Crystal; Space group; Method; Result
PbMgO3; R3c; r2SCAN meta-GGA; "mean Bader basin volume (Pb) 14.3 Å³; mean Bader basin volume (Mg) 4.7 Å³; mean Bader basin volume (O) 13.8 Å³"
Pr(HPO3)(H2PO2)·2H2O; P212121; r2SCAN+rVV10; "mean Bader basin volume (Pr) 16.6 Å³; mean Bader basin volume (H) 5.6 Å³; mean Bader basin volume (P) 4.3 Å³; mean Bader basin volume (O) 17.5 Å³"
Na₂PuZrTe₄; P2/m; r2SCAN+rVV10; "mean Bader basin volume (Na) 10.0 Å³; mean Bader basin volume (Pu) 22.9 Å³; mean Bader basin volume (Zr) 16.6 Å³; mean Bader basin volume (Te) 45.4 Å³"
HfZr₂Au; P4/mmm; r2SCAN meta-GGA; "mean Bader basin volume (Hf) 21.8 Å³; mean Bader basin volume (Zr) 19.1 Å³; mean Bader basin volume (Au) 25.1 Å³"
NaSiH₃ (sodium silanide); Pnma; r2SCAN meta-GGA; "mean Bader basin volume (Na) 9.9 Å³; mean Bader basin volume (Si) 18.3 Å³; mean Bader basin volume (H) 11.8 Å³"
Y₅CoZn₄; P4/mmm; r2SCAN meta-GGA; "mean Bader basin volume (Y) 17.3 Å³; mean Bader basin volume (Co) 25.4 Å³; mean Bader basin volume (Zn) 27.2 Å³"
Zr₂AuZn; Amm2; r2SCAN meta-GGA; "mean Bader basin volume (Zr) 16.6 Å³; mean Bader basin volume (Au) 25.8 Å³; mean Bader basin volume (Zn) 19.2 Å³"
CaAu₄Ga₂Al; R3̄m; r2SCAN meta-GGA; "mean Bader basin volume (Ca) 14.0 Å³; mean Bader basin volume (Au) 25.0 Å³; mean Bader basin volume (Ga) 16.7 Å³; mean Bader basin volume (Al) 6.2 Å³"